{"formula": "NaAgCdSiO4", "sg": "I-4", "xc": "GGA-PBEsol", "lowest zone-centre optic mode frequency (negative when imaginary) [cm⁻¹]": 42.52}